Hf3ZrS2Se6 (space group Pm, No. 6), 2D sheet, 1-layer-thick film by LDA → ionisation energy 5.9 eV
InNiGe (space group F-43m) by PET-OMat-S (machine-learned potential) (remark: without LO-TO splitting) → highest optical phonon frequency at Γ 182 cm^-1
(001)-oriented RbTiSe2 surface (space group C2/c, No. 15), 8.3 Å thick film by HSE → calculated E_gap 1.4 eV
(010)-oriented Cs2Cd2OSe2 surface (space group C2/m, No. 12), 6.5 Å thick film by HSE → calculated E_gap 2.5 eV
SrMgPt2Zn (space group I-4m2, No. 119) by LDA → electronic DOS in a window of about ±0.2 eV centered on the Fermi energy 0.359 states/eV per atom
Zr2SeTe3 (space group P-3m1, No. 164) by rVV10 → lowest zone-centre optic mode frequency (negative when imaginary) 49.60 cm^-1
Al3InN4 (space group Amm2, No. 38) by r²SCAN → VRH shear modulus G 86.63 GPa, polycrystalline Young's modulus (Hill) 223.8 GPa, mixing energy relative to AlN and InN in the P42/mnm structure 79.27 meV per atom, Poisson's ratio (Voigt–Reuss–Hill average) 0.292, H_V (empirical estimate) 13.08 GPa, longitudinal sound velocity v_l (polycrystalline) 8.255 km s⁻¹
CrNi5 (space group P-62m, No. 189) by GGA-PBEsol → electronic DOS in a window of about ±0.4 eV centered on the Fermi energy 1.505 states/eV per atom, spin polarization near E_F 1.92 %, maximum site-projected spin moment 0.301 μB
Hf2TiSiC4 (space group P3m1, No. 156), point defect Ta_Ti, substituted fraction x = 1/4 by r2SCAN+D3(BJ) → energy of substitution 0.4 eV
Li2Mn3Te4 (space group Cm, No. 8) by GGA-PBEsol → average distance from Li to its 6 nearest neighbors 3.000 Å
SrPb2Te3 (space group P-3m1, No. 164) by SevenNet-l3i5 (machine-learned potential) → average volume per atom 37 A^3/atom
CaYAuSn (space group F-43m, No. 216) by LDA → electronic DOS in a window of about ±0.2 eV centered on the Fermi energy 0.400 states/eV per atom, ⟨v_F⟩ 4.589 10⁵ m/s
(110)-oriented LaY4Ag surface (space group P4/mmm, No. 123), 10.1 Å thick film by GGA-PBEsol → electron work function 3.0 eV
beta-YbBO3, point defect V_B^0, simulation box of 40 atoms by r²SCAN → average outward displacement of the defect's nearest neighbors 0.053 Å, maximum host-atom displacement 0.534 Å
Ca2Pt3Zn (space group R-3m, No. 166), point defect V_Zn^0, 24-atom simulation cell, with respect to the elemental phases by MACE-MPA-0 (machine-learned potential) → formation enthalpy 1.5 eV
Mg2Pt6B (space group P4/mmm, No. 123), point defect Pt_Mg^0, simulation box of 36 atoms by r²SCAN → average outward displacement of the defect's nearest neighbors 0.009 Å, maximum host-atom displacement 0.065 Å
TiTaMoRu (space group F-43m, No. 216), point defect Hf_Mo, substituted fraction x = 1/8 by HSE → energy of substitution 0.9 eV
(101)-oriented ScAgAs2 surface (space group P4/nmm, No. 129), 10.7 Å thick film by r²SCAN → electron work function 3.4 eV
(010)-oriented Cd3S2Se surface (space group Cc, No. 9), 3.6 Å thick film by r²SCAN → ionisation energy 5.9 eV
(010)-oriented Ga6P5Sb surface (space group Cm, No. 8), 17.6 Å thick film by HISS → electron affinity 4.1 eV
Zr2Ta3C5 (space group R-3m) by PET-OMAD-S (machine-learned potential) → VRH shear modulus G 164.8 GPa, polycrystalline Young's modulus (Hill) 410.3 GPa, stiffness matrix element C11 475.4 GPa, stiffness matrix element C12 145.5 GPa, stiffness matrix element C13 182.0 GPa, stiffness matrix element C33 439.1 GPa
ZrFe3Ge2 (space group P6_3/mmc, No. 194), point defect Ni_Fe (14-fold site), substituted fraction x = 1/18 by r²SCAN → a 4.002 Å, cell length c 12.60 Å, average distance from the impurity site to the 14 nearest atoms 2.700 Å, ΔV/V (per-atom volumes) -0.070 %
PdIn2, (111) film, about 7 Å thick, with Zn for the outermost In by GGA-PBEsol → mean nearest-neighbor separation 2.631 Å, thickness excluding van der Waals radii 3.877 Å, separation between a replacement atom and the closest atom in the rest of the thin film 2.607 Å
TaMo2B2 (space group P4/mbm, No. 127), point defect Al_B, substituted fraction x = 1/12 by vdW-DF2 (remark: doubtful: it includes the strain energy of another functional's geometry) → energy of substitution 1.4 eV